Computed values

amorphous SiO2 on amorphous InGaZnO4, O atom (bonded to 2 Ga at 1.83 Å with an angle of 139°; 2.9 Å from the defect's centre; 3.0 Å into the amorphous InGaZnO4 from the interface) at an O vacancy with 2 N in place of 2 O beside it (charge 0; 1.0 Å into the amorphous InGaZnO4 from the interface) in a stack by PBEsol ΔSCF on HSE06 geometries (remark: atoms' shifts narrowly missed their lab check; one small model of the interface; includes a wider rearrangement of the stack) => O 1s binding energy shift relative to the average inside the defect-free amorphous InGaZnO4 -0.30 eV, initial-state part of ΔEB(O 1s) w.r.t. the mean EB of interior sites in amorphous InGaZnO4 with the defect absent -0.49 eV, final-state contribution to the O 1s core-level shift relative to the mean line inside defect-free amorphous InGaZnO4 0.19 eV
distorted cubic TaN(100) without adsorbates, O atom (bonded to C, and to Ta of the surface) of intact adsorbed CF3COOH, areal coverage of 0.65 per square nanometer by r2SCAN ΔSCF on r2SCAN+rVV10 geometries (remark: not checked against measurements; the thin slab distorts; the surface is metastable, as it has a lower form; the slab is probably too thin, so it may be 0.4 eV off) => ΔBE(O 1s) vs. O bonded to C in CF3COOH(g) (adsorbate-free surface work function Φ added) -4.99 eV, O 1s BE shift, initial-state part (adsorbate-free surface WF added, reference: O bonded to C in gas-phase CF3COOH) -1.50 eV, electronic relaxation part of the work-function-corrected oxygen 1s XPS shift vs. O attached to C in CF3COOH vapour (Φ of the adsorbate-free surface added) -3.49 eV
bare Ni(111) slab, O atom (in C5MoO5; bonded to C and Mo) of reacted Mo(CO)6 (split into C5MoO5 (on Ni) and CO (on Ni)), areal coverage of 1.20 per square nanometer by r2SCAN ΔSCF on r2SCAN+rVV10 geometries (remark: not checked against measurements; other products may be lower) => core-level shift (CLS) of O 1s, after addition of the surface's pre-adsorption work function, with respect to O bound to C in the free hexacarbonylmolybdenum(0) molecule -3.78 eV, initial-state part of the O 1s shift (relative to O bonded to C in gaseous hexacarbonylmolybdenum, after adding the adsorbate-free surface's work function) -0.89 eV, final-state (screening) part of the O 1s shift (relative to O bonded to C in gaseous hexacarbonylmolybdenum, after adding the adsorbate-free surface's work function) -2.89 eV
In-Ga-Zn oxide (amorphous, 1:3:6 metal atomic ratio), O atom (neighbours Ga at 1.81 Å (which has 4 O), Zn at 1.96 Å (5 O), In at 2.11 Å (6 O)), quenched structure 6, no defects by r2SCAN ΔSCF (remark: not checked against measurements; a learned potential made the glass) => ΔEB(O 1s) with respect to the pristine-film O average -0.35 eV
amorphous In-Zn oxide (In:Zn = 1:2), O atom (of those within 4 Å) whose 1s level changes most at an O vacancy holding one H (charge -1; with two electrons trapped on metals) by LAK ΔSCF on r2SCAN geometries (remark: not checked against measurements; a learned potential made the glass; without the cell's charged background, about 0.2 eV higher per unit of positive charge; most sites may ionize in a larger cell; some sites include a lasting rearrangement of the glass; most sites are probably less stable than at charge +1) => O 1s XPS binding-energy shift from the element's mean in the defect-free film (24-site average) -0.24 eV, shift in O 1s core-electron binding energy (ΔCEBE) from the O average of the film without defects, minimum of 24 sites -1.05 eV, XPS binding-energy shift of O 1s from the oxygen average in the defect-free film (highest value among 24 sites) 0.44 eV, mean core-level binding-energy shift ΔEB of O 1s (3 sites bonded to 2 In and 1 Zn, zero at the O average of the defect-free film) -0.75 eV, mean core-level binding-energy shift ΔEB of O 1s (7 sites bonded to 2 In and 2 Zn, zero at the O average of the defect-free film) 0.05 eV, mean core-level binding-energy shift ΔEB of O 1s (6 sites bonded to 1 In and 3 Zn, zero at the O average of the defect-free film) -0.16 eV
clean (010)-oriented NiSi surface (Pnma convention, b shorter than a and c), O atom (bonded to C and Si, and to Ni of the surface) of intact adsorbed Si(OEt)4, areal coverage of 0.44 per square nanometer by r2SCAN ΔSCF on r2SCAN+rVV10 geometries (remark: not checked against measurements; the thin slab distorts; the surface is metastable, as it has a lower form) => core-level O 1s binding-energy shift (relative to O bonded to C and Si in gaseous Si(OEt)4, after adding the adsorbate-free surface's work function) 0.56 eV, initial-state part of the O 1s shift (relative to O bonded to C and Si in gaseous Si(OEt)4, after adding the adsorbate-free surface's work function) 2.66 eV, final-state (screening) part of the O 1s shift (relative to O bonded to C and Si in gaseous Si(OEt)4, after adding the adsorbate-free surface's work function) -2.10 eV
amorphous ZrO2/amorphous Al2O3 heterostructure, O atom (bonded to 3 Zr at 2.12 to 2.26 Å; 4.5 Å from the defect's centre; 3.6 Å into the amorphous ZrO2 from the other interface) at an O vacancy (charge +2; 4.1 Å into the amorphous ZrO2 from the interface) in a stack by PBEsol ΔSCF on HSE06 geometries (remark: atoms' shifts narrowly missed their lab check; one small model of the interface; includes a wider rearrangement of the stack) => O 1s chemical shift relative to the same atom in the absence of the defect 0.32 eV, O 1s chemical shift due to initial-state effects, relative to the same atom in the defect-free system 0.39 eV, contribution of final-state screening to the oxygen 1s XPS shift compared with the same atom without the defect -0.07 eV
amorphous HfO2/amorphous InGaZnO4 heterostructure, O atom (bonded to 1 Ga at 1.82 Å, 1 Hf at 2.01 Å and 1 In at 2.19 Å; 2.2 Å from the defect's centre; 0.9 Å into the amorphous InGaZnO4 from the interface) at an O vacancy (charge 0; 0.9 Å into the amorphous InGaZnO4 from the interface) in a stack by r2SCAN ΔSCF on HSE06 geometries (remark: atoms' shifts narrowly missed their lab check; one small model of the interface) => O 1s binding energy shift relative to the average inside the defect-free amorphous InGaZnO4 -0.46 eV
Ga2O3 (amorphous), O atom (of a hydroxyl; neighbours Ga at 1.88 Å (which has 4 O), Ga at 1.93 Å (5 O); H at 0.979 Å; 0.98 Å from the defect) at an O vacancy holding two H (charge +2; as one H on metal and a hydroxyl; the missing O was bonded to 3 Ga; nearest metals Ga at 1.9 Å, Ga at 2.3 Å, Ga at 2.5 Å, Ga at 2.7 Å and Ga at 2.9 Å) by HSE06 ΔSCF on r2SCAN geometries (remark: a learned potential made the glass; without the cell's charged background, about 0.2 eV higher per unit of positive charge) => ΔEB(O 1s) with respect to the pristine-film O average 1.92 eV
fluorinated wurtzite ZnO(10-10), with 11.9 F per nm², O atom (bonded to Ru; one of 3 alike) of intact adsorbed RuO4, coverage 0.75 per nm² by r2SCAN ΔSCF on r2SCAN+rVV10 geometries (remark: not checked against measurements; the surface is metastable, as it has a lower form; less sure, as electrons probably drifted into a level that the hole pulls down) => O 1s core-electron binding energy shift (ΔCEBE) relative to O bound to Ru in an isolated RuO4 molecule -1.21 eV, final-state component ΔE_final of the O 1s shift from O bonded to Ru in RuO4 gas -2.44 eV
amorphous indium gallium oxide with an atomic In:Ga ratio of 1:2, O atom (of those within 4 Å) whose 1s level changes most at an O vacancy holding one H (charge +1) by HSE06 ΔSCF on r2SCAN geometries (remark: not checked against measurements; a learned potential made the glass; without the cell's charged background, about 0.2 eV higher per unit of positive charge; some sites aren't minima in HSE06; some sites include a lasting rearrangement of the glass) => O 1s XPS binding-energy shift from the element's mean in the defect-free film (24-site average) 0.27 eV, shift in O 1s core-electron binding energy (ΔCEBE) from the O average of the film without defects, minimum of 24 sites -1.02 eV, XPS binding-energy shift of O 1s from the oxygen average in the defect-free film (highest value among 24 sites) 1.07 eV, ΔEB(O 1s) relative to the O average in the defect-free film (mean of the 6 sites coordinated to 3 Ga) 0.49 eV, mean core-level binding-energy shift ΔEB of O 1s (3 sites bonded to 2 In and 1 Ga, zero at the O average of the defect-free film) -0.23 eV, mean core-level binding-energy shift ΔEB of O 1s (3 sites bonded to 2 In and 2 Ga, zero at the O average of the defect-free film) 0.26 eV
amorphous HfO2/amorphous InGa3Zn2O8 heterostructure, O atom (bonded to 1 Zn at 2.08 Å, 1 Hf at 2.15 Å and 1 In at 2.20 Å; 4.5 Å from the defect's centre; 1.9 Å into the amorphous InGa3Zn2O8 from the interface) at an O vacancy (charge +2; 2.0 Å into the amorphous HfO2 from the interface) in a stack by PBEsol ΔSCF on HSE06 geometries (remark: atoms' shifts narrowly missed their lab check; one small model of the interface) => O 1s binding energy shift relative to the average inside the defect-free amorphous InGa3Zn2O8 -0.16 eV, initial-state part of ΔEB(O 1s) w.r.t. the mean EB of interior sites in amorphous InGa3Zn2O8 with the defect absent 0.23 eV, final-state contribution to the O 1s core-level shift relative to the mean line inside defect-free amorphous InGa3Zn2O8 -0.39 eV